First-principles data

formula & space group & case & theory & remark & result \\
\hline
Co3Si (cobalt silicide) & P6_3/mmc, No. 194 & +2% biaxial strain in the (10-10) plane & PET-MAD-S 1.6 (machine-learned potential) & without LO-TO splitting & maximum zone-center phonon frequency (no LO-TO splitting) 357 cm⁻¹ \\
KLiS (potassium lithium sulfide) & P4/nmm, No. 129 & - & GLLB-SC & doubtful & hole effective mass m_h* harmonically averaged over directions 1.354 m₀ \\